First-principles data

1. free-standing (01-11) film of 6 cation layers cut from hexagonal (P-3m1) La2O3, indexed on a 3.9 × 3.9 × 6.1 Å cell, bare: r2SCAN+rVV10 (remark: not checked against measurements) surface stress along the 3.93 Å cell edge (tensile positive) 1.98 N/m, tension-positive surface stress at right angles to the cell's 3.93 Å side 1.12 N/m, shear surface stress along the 3.93 Å cell edge (absolute value) 0.00 N/m